Relaxed structures from a DFT study of H2 adsorbed on Si-terminated PtSi(011) (axes b < a < c) precovered with 5.1 CH3 per nm²

They can include metastable forms and reference structures, such as a clean host or a free molecule. Learned potentials proposed many of the starting structures, and made any amorphous part.

A slab (C8H26Pt48Si48), relaxed in rev-vdW-DF2 with the first 48 atoms held:
130
Lattice="13.2958 0 0 -5.9615 11.8844 0 0 0 25" pbc="T T F"
Si 6.135 1.099 6
Si 12.101 1.52 6
Si 1.321 4.07 6
Si 7.286 4.491 6
Si -3.494 7.041 6
Si 2.472 7.462 6
Si 4.988 10.012 6
Si -2.342 10.433 6
Pt 3.877 0.831 6.859
Pt 8.06 2.352 6.859
Pt -0.938 3.802 6.859
Pt 3.245 5.323 6.859
Pt 7.544 6.773 6.859
Pt -1.569 8.294 6.859
Pt 2.729 9.744 6.859
Pt 6.912 11.265 6.859
Pt 10.164 0.376 7.21
Pt 1.167 1.826 7.21
Pt 5.35 3.347 7.21
Pt 9.648 4.797 7.21
Pt 0.535 6.318 7.21
Pt 4.834 7.768 7.21
Pt -4.279 9.289 7.21
Pt 0.019 10.739 7.21
Si 7.906 0.108 8.069
Si 10.422 2.658 8.069
Si 3.091 3.079 8.069
Si 5.607 5.629 8.069
Si -1.723 6.051 8.069
Si 0.793 8.601 8.069
Si 6.758 9.022 8.069
Si -4.021 11.572 8.069
Si 4.608 0.151 9.099
Si 7.124 2.701 9.099
Si -0.206 3.122 9.099
Si 2.31 5.672 9.099
Si 8.275 6.093 9.099
Si -2.505 8.643 9.099
Si 3.461 9.065 9.099
Si 5.977 11.615 9.099
Pt 0.567 0.984 9.958
Pt 4.866 2.433 9.958
Pt 9.049 3.955 9.958
Pt 0.051 5.405 9.958
Pt 4.234 6.926 9.958
Pt 8.533 8.376 9.958
Pt -0.58 9.897 9.958
Pt 3.719 11.347 9.958
Pt 6.937 0.473 10.267
Pt 11.181 1.955 10.265
Pt 2.123 3.444 10.269
Pt 6.366 4.927 10.266
Pt -2.692 6.415 10.265
Pt 1.553 7.897 10.266
Pt 5.79 9.385 10.265
Pt -3.262 10.869 10.266
Si 2.846 1.298 11.079
Si 8.938 1.641 11.079
Si -1.966 4.268 11.077
Si 4.123 4.612 11.083
Si 6.514 7.239 11.079
Si -0.69 7.583 11.078
Si 1.7 10.21 11.079
Si 7.791 10.554 11.077
Si -0.445 1.185 12.295
Si 5.5 1.616 12.293
Si 8.032 4.153 12.293
Si 0.688 4.587 12.298
Si 3.219 7.123 12.297
Si 9.165 7.559 12.294
Si -1.595 10.098 12.293
Si 4.352 10.53 12.295
Pt 10.502 0.951 13.058
Pt 1.531 2.385 13.067
Pt 5.687 3.925 13.059
Pt 10.012 5.354 13.053
Pt 0.871 6.892 13.061
Pt 5.198 8.327 13.056
Pt -3.946 9.867 13.058
Pt 0.386 11.297 13.059
Pt 3.552 0.39 13.155
Pt 7.812 1.865 13.158
Pt -1.262 3.364 13.157
Pt 3.001 4.833 13.166
Pt 7.221 6.333 13.159
Pt -1.819 7.809 13.154
Pt 2.404 9.304 13.157
Pt 6.666 10.778 13.155
Si 1.281 0.143 14.127
Si 3.802 2.686 14.128
Si 9.758 3.111 14.124
Si -1.027 5.668 14.124
Si 4.949 6.088 14.129
Si 7.46 8.632 14.125
Si 0.128 9.054 14.125
Si 2.647 11.607 14.126
C 4.233 2.384 15.943
C 0.888 0.345 15.968
H 5.225 1.91 15.991
C 9.361 3.338 15.959
C -0.719 5.436 15.978
C 4.562 6.323 15.966
C 7.833 8.389 15.965
C -0.268 9.271 15.96
C 3.001 11.361 15.971
H 13.094 0.392 16.116
H 8.564 4.09 16.063
H 3.479 6.453 16.105
H 8.917 8.246 16.096
H -1.073 10.013 16.07
H -0.433 4.396 16.195
H 3.41 10.356 16.15
H 9.698 0.217 16.318
H 0.092 6.097 16.316
H 5.071 7.22 16.348
H 1.329 1.276 16.354
H 3.502 1.719 16.423
H 9.015 2.397 16.408
H 7.315 7.505 16.363
H -0.599 8.323 16.407
H 4.266 3.333 16.497
H 10.253 3.688 16.5
H 4.895 5.45 16.547
H -1.636 5.677 16.538
H 7.518 9.276 16.535
H 0.621 9.629 16.501
H -4.671 11.379 16.538
H 2.073 11.479 16.552
H 1.886 4.2 17.458
H 1.987 4.041 18.185

A slab (C8H26Pt48Si48), relaxed in rev-vdW-DF2 with the first 48 atoms held:
130
Lattice="13.2958 0 0 -5.9615 11.8844 0 0 0 25" pbc="T T F"
Si 6.135 1.099 6
Si 12.101 1.52 6
Si 1.321 4.07 6
Si 7.286 4.491 6
Si -3.494 7.041 6
Si 2.472 7.462 6
Si 4.988 10.012 6
Si -2.342 10.433 6
Pt 3.877 0.831 6.859
Pt 8.06 2.352 6.859
Pt -0.938 3.802 6.859
Pt 3.245 5.323 6.859
Pt 7.544 6.773 6.859
Pt -1.569 8.294 6.859
Pt 2.729 9.744 6.859
Pt 6.912 11.265 6.859
Pt 10.164 0.376 7.21
Pt 1.167 1.826 7.21
Pt 5.35 3.347 7.21
Pt 9.648 4.797 7.21
Pt 0.535 6.318 7.21
Pt 4.834 7.768 7.21
Pt -4.279 9.289 7.21
Pt 0.019 10.739 7.21
Si 7.906 0.108 8.069
Si 10.422 2.658 8.069
Si 3.091 3.079 8.069
Si 5.607 5.629 8.069
Si -1.723 6.051 8.069
Si 0.793 8.601 8.069
Si 6.758 9.022 8.069
Si -4.021 11.572 8.069
Si 4.608 0.151 9.099
Si 7.124 2.701 9.099
Si -0.206 3.122 9.099
Si 2.31 5.672 9.099
Si 8.275 6.093 9.099
Si -2.505 8.643 9.099
Si 3.461 9.065 9.099
Si 5.977 11.615 9.099
Pt 0.567 0.984 9.958
Pt 4.866 2.433 9.958
Pt 9.049 3.955 9.958
Pt 0.051 5.405 9.958
Pt 4.234 6.926 9.958
Pt 8.533 8.376 9.958
Pt -0.58 9.897 9.958
Pt 3.719 11.347 9.958
Pt 6.937 0.472 10.267
Pt 11.181 1.955 10.265
Pt 2.122 3.443 10.267
Pt 6.366 4.927 10.266
Pt -2.692 6.414 10.266
Pt 1.553 7.896 10.265
Pt 5.789 9.385 10.265
Pt -3.262 10.869 10.267
Si 2.846 1.298 11.079
Si 8.939 1.641 11.079
Si -1.966 4.267 11.078
Si 4.122 4.612 11.079
Si 6.514 7.24 11.079
Si -0.69 7.583 11.078
Si 1.701 10.21 11.078
Si 7.79 10.554 11.078
Si -0.446 1.184 12.296
Si 5.5 1.615 12.292
Si 8.033 4.154 12.293
Si 0.686 4.587 12.297
Si 3.218 7.124 12.297
Si 9.165 7.559 12.294
Si -1.596 10.098 12.293
Si 4.353 10.529 12.296
Pt 10.501 0.951 13.059
Pt 1.531 2.384 13.065
Pt 5.686 3.924 13.055
Pt 10.011 5.355 13.056
Pt 0.869 6.893 13.06
Pt 5.197 8.325 13.059
Pt -3.945 9.866 13.06
Pt 0.385 11.297 13.059
Pt 3.552 0.391 13.156
Pt 7.812 1.865 13.157
Pt -1.262 3.364 13.158
Pt 2.999 4.834 13.161
Pt 7.22 6.334 13.158
Pt -1.819 7.81 13.155
Pt 2.405 9.304 13.157
Pt 6.666 10.778 13.158
Si 1.283 0.14 14.128
Si 3.8 2.688 14.126
Si 9.758 3.113 14.125
Si -1.029 5.668 14.124
Si 4.95 6.082 14.128
Si 7.461 8.632 14.127
Si 0.129 9.056 14.125
Si 2.643 11.607 14.126
C 4.216 2.412 15.948
C 0.919 0.337 15.978
H 5.181 1.887 16.013
C 9.361 3.332 15.959
C -0.719 5.447 15.981
C 4.589 6.277 15.979
C 7.834 8.376 15.961
C -0.266 9.276 15.96
C 2.977 11.373 15.979
H 8.434 3.915 16.061
H 8.827 7.914 16.066
H -1.194 9.858 16.063
H 13.15 0.153 16.182
H -0.624 4.382 16.238
H 3.543 6.017 16.198
H 3.102 10.307 16.22
H 9.858 0.019 16.264
H 1.164 1.358 16.305
H 0.209 5.959 16.273
H 4.759 7.319 16.288
H 3.448 1.8 16.443
H 9.221 2.357 16.448
H 7.087 7.717 16.426
H 4.299 3.374 16.474
H 10.176 3.871 16.465
H -1.559 5.877 16.55
H -0.402 8.301 16.45
H 7.833 9.343 16.487
H 0.549 9.817 16.462
H 5.25 5.617 16.562
H -4.438 11.506 16.557
H 2.135 11.776 16.564
H 1.731 4.004 17.508
H 1.883 3.897 18.236

A slab (C8H26Pt48Si48), relaxed in rev-vdW-DF2 with the first 48 atoms held:
130
Lattice="13.2958 0 0 -5.9615 11.8844 0 0 0 25" pbc="T T F"
Si 6.135 1.099 6
Si 12.101 1.52 6
Si 1.321 4.07 6
Si 7.286 4.491 6
Si -3.494 7.041 6
Si 2.472 7.462 6
Si 4.988 10.012 6
Si -2.342 10.433 6
Pt 3.877 0.831 6.859
Pt 8.06 2.352 6.859
Pt -0.938 3.802 6.859
Pt 3.245 5.323 6.859
Pt 7.544 6.773 6.859
Pt -1.569 8.294 6.859
Pt 2.729 9.744 6.859
Pt 6.912 11.265 6.859
Pt 10.164 0.376 7.21
Pt 1.167 1.826 7.21
Pt 5.35 3.347 7.21
Pt 9.648 4.797 7.21
Pt 0.535 6.318 7.21
Pt 4.834 7.768 7.21
Pt -4.279 9.289 7.21
Pt 0.019 10.739 7.21
Si 7.906 0.108 8.069
Si 10.422 2.658 8.069
Si 3.091 3.079 8.069
Si 5.607 5.629 8.069
Si -1.723 6.051 8.069
Si 0.793 8.601 8.069
Si 6.758 9.022 8.069
Si -4.021 11.572 8.069
Si 4.608 0.151 9.099
Si 7.124 2.701 9.099
Si -0.206 3.122 9.099
Si 2.31 5.672 9.099
Si 8.275 6.093 9.099
Si -2.505 8.643 9.099
Si 3.461 9.065 9.099
Si 5.977 11.615 9.099
Pt 0.567 0.984 9.958
Pt 4.866 2.433 9.958
Pt 9.049 3.955 9.958
Pt 0.051 5.405 9.958
Pt 4.234 6.926 9.958
Pt 8.533 8.376 9.958
Pt -0.58 9.897 9.958
Pt 3.719 11.347 9.958
Pt 6.937 0.473 10.267
Pt 11.181 1.955 10.265
Pt 2.123 3.444 10.27
Pt 6.366 4.926 10.265
Pt -2.691 6.414 10.267
Pt 1.553 7.896 10.265
Pt 5.79 9.386 10.266
Pt -3.262 10.869 10.265
Si 2.846 1.298 11.079
Si 8.939 1.641 11.079
Si -1.966 4.267 11.077
Si 4.123 4.612 11.083
Si 6.514 7.239 11.077
Si -0.69 7.583 11.079
Si 1.701 10.21 11.077
Si 7.791 10.555 11.078
Si -0.446 1.185 12.295
Si 5.499 1.616 12.294
Si 8.033 4.154 12.293
Si 0.688 4.586 12.298
Si 3.218 7.124 12.295
Si 9.166 7.558 12.295
Si -1.595 10.098 12.293
Si 4.351 10.529 12.296
Pt 10.5 0.952 13.058
Pt 1.533 2.383 13.068
Pt 5.687 3.924 13.057
Pt 10.012 5.355 13.057
Pt 0.87 6.893 13.06
Pt 5.199 8.326 13.056
Pt -3.944 9.865 13.058
Pt 0.384 11.297 13.058
Pt 3.55 0.391 13.155
Pt 7.812 1.865 13.157
Pt -1.261 3.364 13.158
Pt 2.999 4.835 13.166
Pt 7.218 6.334 13.156
Pt -1.818 7.809 13.156
Pt 2.405 9.304 13.156
Pt 6.664 10.779 13.156
Si 1.276 0.138 14.127
Si 3.801 2.692 14.128
Si 9.759 3.112 14.125
Si -1.026 5.666 14.125
Si 4.945 6.085 14.128
Si 7.46 8.637 14.125
Si 0.13 9.056 14.125
Si 2.643 11.607 14.127
C 0.867 0.345 15.961
C 4.211 2.408 15.954
C 9.364 3.33 15.96
C -0.709 5.444 15.981
C 4.549 6.328 15.96
C 7.806 8.397 15.974
C -0.265 9.278 15.959
C 2.978 11.374 15.979
H 0.069 1.095 16.069
H 4.821 1.498 16.054
H 8.431 3.905 16.064
H 3.728 7.055 16.054
H -1.194 9.859 16.062
H -0.571 4.381 16.229
H 8.114 7.36 16.174
H 3.079 10.307 16.226
H 0.2 5.99 16.274
H 8.617 9.066 16.295
H 3.912 11.883 16.257
H 9.232 2.354 16.448
H 4.787 3.256 16.352
H 4.236 5.385 16.43
H -5.441 11.282 16.396
H 1.754 0.688 16.515
H 3.291 2.292 16.544
H 10.175 3.876 16.463
H 5.431 6.716 16.491
H -0.402 8.304 16.452
H 0.549 9.822 16.461
H -1.564 5.837 16.553
H 6.901 8.622 16.558
H 2.148 11.8 16.565
H 1.808 4.281 17.673
H 2.006 4.105 18.375

A slab (C8H26Pt48Si48), relaxed in rev-vdW-DF2 with the first 48 atoms held:
130
Lattice="13.2958 0 0 -5.9615 11.8844 0 0 0 25" pbc="T T F"
Si 6.135 1.099 6
Si 12.101 1.52 6
Si 1.321 4.07 6
Si 7.286 4.491 6
Si -3.494 7.041 6
Si 2.472 7.462 6
Si 4.988 10.012 6
Si -2.342 10.433 6
Pt 3.877 0.831 6.859
Pt 8.06 2.352 6.859
Pt -0.938 3.802 6.859
Pt 3.245 5.323 6.859
Pt 7.544 6.773 6.859
Pt -1.569 8.294 6.859
Pt 2.729 9.744 6.859
Pt 6.912 11.265 6.859
Pt 10.164 0.376 7.21
Pt 1.167 1.826 7.21
Pt 5.35 3.347 7.21
Pt 9.648 4.797 7.21
Pt 0.535 6.318 7.21
Pt 4.834 7.768 7.21
Pt -4.279 9.289 7.21
Pt 0.019 10.739 7.21
Si 7.906 0.108 8.069
Si 10.422 2.658 8.069
Si 3.091 3.079 8.069
Si 5.607 5.629 8.069
Si -1.723 6.051 8.069
Si 0.793 8.601 8.069
Si 6.758 9.022 8.069
Si -4.021 11.572 8.069
Si 4.608 0.151 9.099
Si 7.124 2.701 9.099
Si -0.206 3.122 9.099
Si 2.31 5.672 9.099
Si 8.275 6.093 9.099
Si -2.505 8.643 9.099
Si 3.461 9.065 9.099
Si 5.977 11.615 9.099
Pt 0.567 0.984 9.958
Pt 4.866 2.433 9.958
Pt 9.049 3.955 9.958
Pt 0.051 5.405 9.958
Pt 4.234 6.926 9.958
Pt 8.533 8.376 9.958
Pt -0.58 9.897 9.958
Pt 3.719 11.347 9.958
Pt 6.937 0.472 10.267
Pt 11.181 1.955 10.266
Pt 2.121 3.443 10.266
Pt 6.366 4.927 10.267
Pt -2.691 6.414 10.266
Pt 1.553 7.897 10.265
Pt 5.789 9.385 10.265
Pt -3.262 10.869 10.266
Si 2.846 1.298 11.079
Si 8.939 1.641 11.079
Si -1.966 4.267 11.079
Si 4.122 4.612 11.078
Si 6.514 7.24 11.079
Si -0.69 7.583 11.079
Si 1.701 10.21 11.078
Si 7.79 10.555 11.077
Si -0.448 1.184 12.296
Si 5.5 1.616 12.294
Si 8.033 4.155 12.293
Si 0.684 4.586 12.297
Si 3.219 7.126 12.296
Si 9.166 7.558 12.294
Si -1.594 10.097 12.294
Si 4.352 10.531 12.296
Pt 10.5 0.952 13.062
Pt 1.531 2.384 13.06
Pt 5.685 3.924 13.058
Pt 10.013 5.356 13.056
Pt 0.87 6.894 13.059
Pt 5.198 8.326 13.059
Pt -3.943 9.865 13.057
Pt 0.385 11.296 13.06
Pt 3.554 0.391 13.156
Pt 7.812 1.865 13.156
Pt -1.263 3.363 13.16
Pt 2.997 4.836 13.157
Pt 7.22 6.334 13.157
Pt -1.817 7.809 13.157
Pt 2.405 9.305 13.158
Pt 6.665 10.778 13.157
Si 1.284 0.137 14.123
Si 3.796 2.691 14.126
Si 9.756 3.116 14.125
Si -1.026 5.665 14.127
Si 4.949 6.08 14.126
Si 7.462 8.633 14.125
Si 0.131 9.055 14.126
Si 2.644 11.608 14.128
C 0.937 0.324 15.979
C 4.172 2.435 15.959
C 9.332 3.356 15.951
H 8.394 3.927 16.025
C -0.699 5.435 15.982
C 4.593 6.274 15.98
C 7.827 8.38 15.961
C -0.256 9.266 15.963
C 2.982 11.379 15.98
H 5.1 1.852 16.06
H 8.766 7.815 16.071
H -1.177 9.857 16.076
H -0.662 4.367 16.243
H 3.623 5.826 16.24
H 4.567 7.34 16.247
H 3.185 10.322 16.209
H 7.267 11.833 16.226
H 9.819 0.089 16.278
H 0.995 1.384 16.265
H 0.265 5.892 16.252
H 7.017 7.816 16.445
H -0.402 8.288 16.445
H 3.356 1.888 16.453
H 9.198 2.388 16.455
H 4.308 3.405 16.459
H 10.13 3.917 16.458
H 7.938 9.351 16.465
H 0.568 9.792 16.467
H 5.384 5.777 16.564
H -1.501 5.917 16.563
H -4.279 11.639 16.556
H 2.108 11.71 16.563
H 12.035 1.818 17.719
H 11.596 2.128 18.243

A slab (C8H26Pt48Si48), relaxed in rev-vdW-DF2 with the first 48 atoms held:
130
Lattice="13.2958 0 0 -5.9615 11.8844 0 0 0 25" pbc="T T F"
Si 6.135 1.099 6
Si 12.101 1.52 6
Si 1.321 4.07 6
Si 7.286 4.491 6
Si -3.494 7.041 6
Si 2.472 7.462 6
Si 4.988 10.012 6
Si -2.342 10.433 6
Pt 3.877 0.831 6.859
Pt 8.06 2.352 6.859
Pt -0.938 3.802 6.859
Pt 3.245 5.323 6.859
Pt 7.544 6.773 6.859
Pt -1.569 8.294 6.859
Pt 2.729 9.744 6.859
Pt 6.912 11.265 6.859
Pt 10.164 0.376 7.21
Pt 1.167 1.826 7.21
Pt 5.35 3.347 7.21
Pt 9.648 4.797 7.21
Pt 0.535 6.318 7.21
Pt 4.834 7.768 7.21
Pt -4.279 9.289 7.21
Pt 0.019 10.739 7.21
Si 7.906 0.108 8.069
Si 10.422 2.658 8.069
Si 3.091 3.079 8.069
Si 5.607 5.629 8.069
Si -1.723 6.051 8.069
Si 0.793 8.601 8.069
Si 6.758 9.022 8.069
Si -4.021 11.572 8.069
Si 4.608 0.151 9.099
Si 7.124 2.701 9.099
Si -0.206 3.122 9.099
Si 2.31 5.672 9.099
Si 8.275 6.093 9.099
Si -2.505 8.643 9.099
Si 3.461 9.065 9.099
Si 5.977 11.615 9.099
Pt 0.567 0.984 9.958
Pt 4.866 2.433 9.958
Pt 9.049 3.955 9.958
Pt 0.051 5.405 9.958
Pt 4.234 6.926 9.958
Pt 8.533 8.376 9.958
Pt -0.58 9.897 9.958
Pt 3.719 11.347 9.958
Pt 6.937 0.472 10.267
Pt 11.181 1.955 10.265
Pt 2.123 3.444 10.27
Pt 6.366 4.926 10.265
Pt -2.691 6.414 10.266
Pt 1.553 7.896 10.265
Pt 5.789 9.386 10.266
Pt -3.262 10.869 10.265
Si 2.846 1.298 11.079
Si 8.939 1.641 11.079
Si -1.966 4.267 11.077
Si 4.123 4.612 11.082
Si 6.514 7.239 11.077
Si -0.689 7.583 11.079
Si 1.701 10.209 11.077
Si 7.791 10.555 11.078
Si -0.445 1.184 12.295
Si 5.5 1.616 12.294
Si 8.034 4.154 12.293
Si 0.688 4.586 12.298
Si 3.219 7.123 12.295
Si 9.167 7.558 12.295
Si -1.595 10.097 12.293
Si 4.352 10.529 12.296
Pt 10.5 0.952 13.058
Pt 1.533 2.383 13.068
Pt 5.688 3.924 13.057
Pt 10.012 5.354 13.057
Pt 0.871 6.893 13.06
Pt 5.2 8.325 13.057
Pt -3.943 9.864 13.058
Pt 0.385 11.297 13.057
Pt 3.55 0.39 13.155
Pt 7.813 1.864 13.157
Pt -1.261 3.363 13.157
Pt 3 4.835 13.165
Pt 7.219 6.334 13.156
Pt -1.817 7.808 13.156
Pt 2.406 9.303 13.156
Pt 6.664 10.779 13.156
Si 1.277 0.137 14.127
Si 3.802 2.691 14.128
Si 9.76 3.111 14.125
Si -1.026 5.666 14.125
Si 4.946 6.083 14.127
Si 7.461 8.636 14.125
Si 0.131 9.056 14.125
Si 2.644 11.605 14.126
C 0.869 0.344 15.962
C 4.212 2.407 15.953
C 9.371 3.323 15.961
C -0.707 5.444 15.981
C 4.554 6.322 15.961
C 7.81 8.393 15.972
C -0.268 9.279 15.958
C 2.978 11.374 15.979
H 0.1 1.124 16.075
H 4.839 1.508 16.05
H 8.42 3.866 16.072
H 3.764 7.082 16.061
H -1.216 9.83 16.057
H -0.581 4.381 16.232
H 8.168 7.371 16.162
H 2.991 10.306 16.244
H 3.955 11.807 16.239
H 0.208 5.981 16.27
H 8.584 9.099 16.306
H 4.77 3.264 16.357
H 4.199 5.388 16.418
H -5.478 11.292 16.388
H 1.767 0.646 16.523
H 3.293 2.271 16.54
H 9.279 2.344 16.453
H 10.167 3.898 16.456
H 5.449 6.666 16.499
H -0.372 8.305 16.458
H 0.527 9.854 16.454
H -1.557 5.849 16.553
H 6.891 8.565 16.554
H 2.194 11.879 16.564
H 1.838 4.366 17.652
H 2.061 4.241 18.359
